Computed values

Q: What does GGA-PBEsol give for griceite (lithium fluoride) (+1.5% [001] uniaxial strain, lateral dimensions fixed) (remark: doubtful)?
A: The electron effective mass is 0.87 electron masses.

Q: What does WC give for N2SZr2 (P-3m1) (biaxial ε∥ = +1%, (0001) plane)?
A: The electron effective mass is 0.44 electron masses.